| Compound | Space group | Functional | Δn | Refractive index n |
|---|---|---|---|---|
| tetragonal Ti2SnO6 | P4_2/mnm | r2SCAN, of the electrons alone, at long wavelengths | 0.144 | 2.414 |